Computed values

Compound	Symmetry	System	Functional	Result
pyrite-type palladium(II) fluoride	-	temperature: 300	r2SCAN	share of the heat-carrying phonons' scattering that is by four-phonon collisions at 300 K by the Boltzmann equation in r2SCAN 11.1 %; free path beyond which half of the heat is carried at 300 K by the Boltzmann equation in r2SCAN 29.0 nm
LaIrSe2S	Pnma	-	HSE06+D3	net magnetic moment 0.00 μB/atom